{"formula": "Cs2RuRhH6", "sg": "P-3m1", "xc": "DFT (r2SCAN)", "formation energy [eV atom⁻¹]": -0.18}
{"formula": "MnWO3F3", "sg": "P1", "xc": "r2SCAN+U", "formation energy [eV atom⁻¹]": -2.47}
{"formula": "W6Ni7Be16", "sg": "Fm-3m", "case": "no spin", "xc": "DFT (r2SCAN)", "formation energy [eV atom⁻¹]": -0.28}
{"formula": "Rb₂NaBiBr₆", "sg": "Fm-3m", "xc": "r2SCAN+rVV10", "formation energy [eV atom⁻¹]": -1.49}
{"formula": "MoSi₂O₅(AsO₄)", "sg": "Pc", "xc": "r2SCAN+U", "formation energy [eV atom⁻¹]": -2.31}
{"formula": "Hf₂CoAl₃", "sg": "R-3m", "xc": "DFT (r2SCAN)", "formation energy [eV atom⁻¹]": -0.51}
{"formula": "CrVO₄-III", "xc": "r2SCAN+rVV10", "formation energy [eV atom⁻¹]": -2.54}
{"formula": "Rb6Ag2OS", "sg": "Fm-3m", "xc": "DFT (r2SCAN)", "formation energy [eV atom⁻¹]": -0.57}